Simulation summary

Calculations on Cd5OS4 (I-4m2, #119) with HSE06 yield a calculated direct gap E_g^dir of 1.80 eV.